Calculations on interstitial Na in Zn4SeS3 [P-43m] (an ordered alloy) with DD-RSH-CAM (remark: this charge state isn't settled) yield a nearest-neighbor Na-Zn distance (charge state +1) of 2.62 Å and a nearest-neighbor Na-S distance (charge state -1) of 2.60 Å.